{"formula": "AlNbTe₂Br₅", "sg": "C2/m, monoclinic", "xc": "HSE", "calculated energy gap [eV]": 1.33}
{"formula": "LiHTeO₄", "sg": "Pc, monoclinic", "xc": "HSE", "calculated energy gap [eV]": 4.39}
{"formula": "Bi2Si4O11", "sg": "P42/m", "xc": "HSE", "calculated energy gap [eV]": 5.71}
{"formula": "LiAgZn₄Al₂O₈", "sg": "P2₁, monoclinic", "xc": "HSE", "calculated energy gap [eV]": 2.76}
{"formula": "SrAl₂Si₃S₁₀", "sg": "P4/mcc, tetragonal", "xc": "HSE", "calculated energy gap [eV]": 3.89}
{"formula": "Ag5Cu2I8", "sg": "P-42m", "xc": "r²SCAN", "calculated energy gap [eV]": 0.00}
{"formula": "Sr₅GdMg₆O₁₁N", "sg": "P1̄, triclinic", "xc": "HSE", "calculated energy gap [eV]": 2.97}
{"formula": "LaAlS₃", "sg": "Pna2₁, orthorhombic", "xc": "HSE", "calculated energy gap [eV]": 3.42}
{"formula": "Mg₅Cu₄Ge", "sg": "P321, trigonal", "xc": "r²SCAN", "calculated energy gap [eV]": 0.00}
{"formula": "Cs2LiSbBr6", "sg": "Fm-3m", "xc": "HSE", "calculated energy gap [eV]": 2.99}
{"formula": "Ta₄FeSi₃", "sg": "I4/mcm, tetragonal", "xc": "r²SCAN", "calculated energy gap [eV]": 0.00}
{"formula": "La₂PtSi₂", "sg": "C2/m, monoclinic", "xc": "r²SCAN", "calculated energy gap [eV]": 0.00}
{"formula": "Na₇LiPt₈As₈S₁₆", "sg": "P1, triclinic", "xc": "HSE", "calculated energy gap [eV]": 2.46}
{"formula": "Li3Nb2VO6", "sg": "Cmcm", "xc": "G0W0 with spin-orbit coupling", "calculated energy gap [eV]": 1.89}
{"formula": "Pb₃ZrTi₂O₁₂", "sg": "P2/c, monoclinic", "xc": "DD-RSH-CAM with spin-orbit coupling", "calculated energy gap [eV]": 2.37}
{"formula": "Ca₂TaO₄F", "sg": "Pnma, orthorhombic", "xc": "HSE", "calculated energy gap [eV]": 5.65}